| Compound | Symmetry | System | Theory | Remark | Result |
|---|---|---|---|---|---|
| gaseous MoO2F | - | name: fluorodioxomolybdenum | binary-encounter-Bethe (BEB) theory on Hartree-Fock orbitals with an ωB97M-V threshold | not checked against measurements; Hartree-Fock's electronic state may differ from DFT's | ionization rate constant Kiz for Maxwellian electrons at Te = 2 eV 7e-17 m³/s; ionization rate constant Kiz for Maxwellian electrons at Te = 3 eV 6.8e-16 m³/s; ionization rate constant Kiz for Maxwellian electrons at Te = 5 eV 5.5e-15 m³/s; ionization rate constant Kiz for Maxwellian electrons at Te = 10 eV 3.6e-14 m³/s |
| ScPtSi | Pnma | r2SCAN structure, axes b < a < c | r2SCAN + Boltzmann transport with a constant mean free path | this method missed its lab check; so anisotropic that a polycrystal's value can lie far from the mean | ordinary Hall coefficient R0 at 295 K in a weak field parallel to a (negative for electron-like carriers) 3.93 ×10⁻¹⁰ m³/C; ordinary low-field Hall coefficient RH for B ∥ b at 295 K (negative for electrons) 2.14 ×10⁻¹⁰ m³/C; low-field ordinary Hall coefficient RH at 295 K for B ∥ c 3.08 ×10⁻¹⁰ m³/C; direction-averaged initial slope dρ_H/dB of the ordinary Hall resistivity at 295 K (negative if electron-like) 3.05 ×10⁻¹⁰ m³/C |
| shorted metal-ferroelectric-metal structure of Pca2_1 Hf0.5Zr0.5O2(001) with Ti-terminated TiN(111) as top and bottom electrodes | - | 8 cation planes thick, ordered alloy, rock-salt TiN strained to fit the film, abrupt single-domain model, polarization counted from cubic fluorite, with 1/2 O removed for each outermost cation at its top interface, polarized away from the top interface, planes counted from the interface that the polarization points away from | r2SCAN+rVV10 | not checked against measurements; the film became distorted at an interface | average Bader charge of the cations in cation plane 7 2.54 e; average Bader charge of the cations in cation plane 8 1.97 e |
| W((CH3)3CN)2(N(CH3)2)2 adsorbed on Si-terminated tetragonal WSi2(112) | - | - | r2SCAN+rVV10//rev-vdW-DF2 | the same calculation in rev-vdW-DF2 missed its lab check on binding energies | free energy of adsorption with harmonic vibrational contributions at 200 °C and 10 Pa -1.23 eV; free energy of adsorption with harmonic vibrational contributions at 300 °C and 10 Pa -0.84 eV; free energy of adsorption with harmonic vibrational contributions at 400 °C and 10 Pa -0.45 eV |
| an isolated pair of neutral Be atoms | - | lowest electronic state found, relative to the separate atoms | scalar-relativistic PBE0 | not checked against measurements | pair potential V(r) at r = 0.25 Å 329.4 eV; pair potential V(r) at r = 0.3 Å 228.9 eV; pair potential V(r) at r = 0.35 Å 163.2 eV; pair potential V(r) at r = 0.4 Å 119.0 eV; pair potential V(r) at r = 0.45 Å 88.87 eV; pair potential V(r) at r = 0.5 Å 67.93 eV |
| 4H-SiC | - | vacancy–C complex (V_Si–C_Si), 4H polytype, charge -3, spin 1/2, on the hexagonal site of Si and the quasi-cubic site of Si, about Cs symmetry, nucleus: Si with 4 C at 1.86 to 1.92 Å, 1.88 Å from the atom with the most spin, mean of 2 alike | DD-PBE0 on HSE06 geometries | - | Voronoi atomic spin population ρ 0.008 electrons |
| ScAl3 | Pm-3m | free-standing (111) slab, 1.18 nm thick,, 5 atomic layers, with 3.5 N atoms/nm² adsorbed in an ordered layer on the top face | r2SCAN | - | DOS(EF) normalised by the number of atoms in the conductor 0.348 states/(eV atom) |
| the gas-phase dissociative ionization e⁻ + InH(OH)2 → InH(OH) + OH⁺ + 2 e⁻ | - | - | r2SCAN-D4//ωB97X-D3(BJ) | not checked against measurements | thermochemical onset at 0 K 16.58 eV |
| Al-doped rutile TiO2 with 2 Al replacing Ti and 1 O vacancy per 8 formula units | - | lowest arrangement found, (101) film strained 50% of the way to the lattice of MoO2, space group P1, the ideal rutile cell's axes | r2SCAN+rVV10 | this method missed its lab check; the cell is polar, so this may be a frozen ferroelectric's response; r2SCAN+rVV10 missed a lab check of how strain shifts anatase's soft mode; undoped rutile TiO2 comes out much too soft | frequency of the a-polarised soft phonon 247 cm^-1; soft-mode frequency along the b axis 252 cm^-1; frequency of the soft mode polarized along c 131 cm^-1; fraction of the a-axis ionic permittivity due to the soft mode 0.11; Δε_soft/ε_ion along b 0.11; soft-mode fraction of the ionic dielectric constant along c 0.60 |
| low-density non-crystalline InGaZnO4 (mass density 4.75 g/cm³) | - | In atom (bonded to 5 O; 3.80 Å from the defect) at an O vacancy holding one H (charge +1; as H on metal; the missing O was bonded to 1 In, 2 Ga and 1 Zn; nearest metals Ga at 1.9 Å, Ga at 2.2 Å, In at 2.3 Å, Zn at 2.5 Å and Ga at 3.0 Å) | r2SCAN | not checked against measurements; a learned potential made the glass; without the cell's charged background, about 0.2 eV higher per unit of positive charge; with the core hole its sign may differ | initial-state ΔBE(In 1s) vs. the In mean in the defect-free film 0.30 eV; In 1s BE shift (initial state only, same atom, defective minus pristine) 0.13 eV |
| gas-phase dissociative ionization e⁻ + Pd(acac)2 → Pd(acac)⁺ + acac + 2 e⁻ | - | acac: acetylacetonato | B2GP-PLYP-D3(BJ)//ωB97X-D3(BJ) | not checked against measurements | thermochemical onset at 0 K 11.12 eV |
| CC(O)CC(CF3)O adsorbed on Al-terminated theta-CuAl2(001) | - | - | rev-vdW-DF2 | the surface itself rearranges | d_min(C–Al), adsorbate C to surface Al 1.96 Å; d_min(O–Al), adsorbate O to surface Al 1.81 Å; r_max(C–C), adsorbate-internal bonds 1.52 Å; longest carbon-oxygen bond length in the adsorbate 1.35 Å; longest carbon-fluorine bond length in the adsorbate 1.37 Å |